Simulation summary

wurtzite ZnO, silicon-on-zinc substitution adjacent to a silver-on-zinc substitution, charge +2, spin 1/2, about C1 symmetry, nucleus: Zn with 4 O at 1.96 to 1.98 Å, 3.1 Å from the atom with the most spin | HSE06 (remark: the isotropic part lacks core polarization) | a_iso(⁶⁷Zn) -6.93 MHz | ⁶⁷Zn anisotropic hyperfine constant b (A∥ = a + 2b) -1.21 MHz
InGaZnO4 (P2/m, #10), zinc-on-gallium antisite adjacent to a tungsten-on-indium substitution, Ga and Zn ordered in rows, charge +1, spin 1/2, on the In site with 6 O at a mean 2.19 Å, about C1 symmetry, nucleus: Zn with 5 O at 1.96 to 2.25 Å, part of the defect, 3.68 Å from the atom with the most spin | DD-PBE0 on HSE06 geometries (remark: the isotropic part lacks core polarization) | a_iso(⁶⁷Zn) 1.18 MHz | ⁶⁷Zn anisotropic hyperfine constant b (A∥ = a + 2b) 0.07 MHz